DFT results

Compound & Symmetry & System & Functional & Remark & Result \\
\hline
SrPdNiZn & R3m & (11-20) surface, 6.4 Å film & LDA & - & density of states within about 0.2 eV of the Fermi level 0.656 states/eV per atom \\
(10-10) hexagonal FePt2 surface & P63/mmc, hexagonal & 14.9 Å slab & HSEsol & - & density of states within about 0.2 eV of the Fermi level 0.351 states/eV per atom; spin polarisation near the Fermi level -27.87 %; largest spin moment on one atom 3.701 μB \\
orthorhombic SrAg2In5 & Immm, orthorhombic & - & PET-MAD-S 1.6 (machine-learned potential) & - & volume 25.2 Å³/atom \\
orthorhombic SiTe & Cmc21, orthorhombic & sheet, 2 ML & LDA & - & cleavage energy 0.27 J/m2 \\
monoclinic LaRhSb2 & C2/m, monoclinic & V_La⁰ center, 32-atom simulation cell, with respect to the elemental phases & GGA-PBEsol & - & formation energy 3.68 eV \\
(100) orthorhombic Ca2Pb surface & Pnma, orthorhombic & 18.4 Å slab & LDA & - & electron affinity 2.56 eV \\
orthorhombic YTeBr & Pmmn, orthorhombic & - & r²SCAN+rVV10 & - & calculated band gap 1.67 eV \\
TiCu6Al6 & C2/m & neutral Al-on-Cu antisite (site 2 of 2), 26-atom cell, from the pure elements & HSE & doubtful: it includes the strain energy of another functional's geometry & formation energy 0.49 eV \\
macedonite (PbTiO3) & - & As_Ti center, site fraction 1/8 & GGA-PBEsol & - & substitution energy 6.81 eV \\
tetragonal Ti5Ru4Al & P4/mmm, tetragonal & - & r²SCAN & - & formation energy -0.74 eV/atom \\
FeCo4Pt & - & (10-10) film, around 10 Å in thickness & PBEsol+DMFT & - & largest lasting moment of a d shell in the paramagnet 2.415 μB; largest instantaneous moment of a d shell 2.702 μB \\
tetragonal InGa2Sn & P4/nmm, tetragonal & V_Sn⁰ center, 32 atoms per supercell & HSE & doubtful & density of states within about 0.4 eV of the Fermi level 0.459 states/eV per atom \\